Simulation summary

compound  symmetry  functional  nearest-neighbour bond length d(Mo–S) [Å]  nearest-neighbour bond length d(W–S) [Å]  nearest-neighbour bond length d(W–Se) [Å]
W3MoSe2S6  P3m1  r²SCAN+rVV10  2.41  2.41  2.51